DFT results

Formula	Case	Functional	Remark	Result
HfCp(NMe2)3 adsorbed on hydroxylated monoclinic HfO2(001), with 7.6 bridging OH per nm²	coverage 0.95 per nm², reacted: HfC11H24N3 (with H from the surface, on Hf and O)	RPBE-D3//r²SCAN+rVV10	not checked against measurements; other products may be lower	reaction energy for chemisorption from the gas, with reaction at the surface (negative = exothermic) -1.43 eV
lone Co adatom on two epitaxial Ru monolayers strained to the in-plane lattice of the underlying Ir(111)	-	r²SCAN+rVV10	not checked against measurements; the added element's arrangement is assumed	hopping barrier along the easiest diffusion direction 0.253 eV